compound & case & theory & mean Li bond length in the bulk-like region of a domain [Å] & mean bond distance around Li atoms at the domain wall [Å] & mean bond length l_av of Li at the top of the barrier to domain-wall motion [Å] \\
\hline
(10-10)-plane 180° domain wall of wz-LiI & IDB* (zigzag) inversion domain wall, biaxial strain -3% normal to the polar axis & r²SCAN+rVV10 & 2.723 & 2.720 & 2.699 \\